When C$_{4}$TaZr$_{3}$ in Pm-3m, no. 221 is calculated with DFT-LDA (remark: doubtful: it includes the strain energy of another functional's geometry), the energy of mixing from TaC and ZrC in the Fm-3m structure is -14.39 meV/atom.